At the r2SCAN+rVV10 level, a loss peak (mostly the Si-H stretch of SiH2 bonded to two Ge) in the infrared difference spectrum (after less before, reacting groups only, field normal to the surface, 20 cm-1 line width) of the step Cl* + H* → HCl(g) (with both atoms from the first of two neighbouring top atoms that aren't dimerised (SiH-Cl and SiH-H); each site atom also has an outer H) on otherwise H-covered Ge(001)-2×1, with its top layer of Si (2.6 nm² cell) (remark: the product may have lower forms) shows an ω_harm of 2224 cm⁻¹. At the GGA-PBEsol level, the band of the umbrella of CH3 bonded to N (one mode per cell) at the reacting site after the step Si-H* + Hf(NEtMe)4 → Si-NEtMe* + HfH(NEtMe)3 on H–Si(100)(2×1) with one Si–H bond per dimer atom (1.2 nm² cell) (remark: the product may have lower forms) shows an ω_harm of 1376 cm⁻¹.